DFT results

Ni at the fcc Rh Σ5 (210)[001] symmetric tilt GB, replacing rhodium 1.1 Å from the grain-boundary plane, one solute atom for every 0.81 nm² / r2SCAN (remark: this method missed its lab check) / dopant or impurity segregation energy, bulk Rh substitutional site as zero (negative if trapped): -0.19 eV
P at the coincidence interface of Rh(111) with O-terminated α-quartz SiO2(0001), one solute atom per 0.81 nm², matched at 13:4 surface cells, rotated by 13.9°, SiO2 strained by -1.5% and -1.5% / PBEsol (remark: not checked against measurements; an idealized interface, with no sites tried inside the SiO2; a lower, rearranged form isn't counted) / energy change on moving the solute from a substitutional site in bulk Rh to the most stable segregation site: -1.10 eV
Mg segregant at the Ti-terminated Rh(111)/TiN(111) coincidence interface, areal solute density 1/1.00 nm⁻², commensurate 16:13 surface cells, θ = 13.9°, ε(TiN) = -0.4%, -0.4% / r2SCAN (remark: not checked against measurements; an idealized interface, with no sites tried inside the TiN) / energy change on moving the solute from a substitutional site in bulk Rh to the most stable segregation site: -0.12 eV